Computed values

## pristine molybdenum (110) substrate, surface Mo atom (bonded to 10 Mo, and to In of the adsorbate; level with the adsorbate-free surface's top heavy atom; one of 3 alike) beside reacted InCl3 (split into In (on Mo) and 3 × Cl (on Mo)), coverage 0.89 per nm²
r2SCAN ΔSCF on r2SCAN+rVV10 geometries results
remark: its lab check passed, but had no case like this; other products may be lower
Mo 3d5/2 core-level binding energy relative to E_F (calibrated against one experimental peak): 227.57 eV
Mo 3d5/2 BE shift from the substrate signal: -0.32 eV
Mo 3d5/2 XPS shift due to initial-state effects, measured from the substrate's own peak: -0.25 eV
screening component of the substrate-referenced molybdenum 3d5/2 binding-energy shift: -0.07 eV